1. gaseous Cr(CO)4(NMe3)⁺, quartet, cation of: tetracarbonyl(trimethylamine)chromium: r2SCAN-D4//ωB97X-D3(BJ) (remark: a ground state's spin is unsure) doublet–quartet electronic energy gap (ED − EQ) -0.19 eV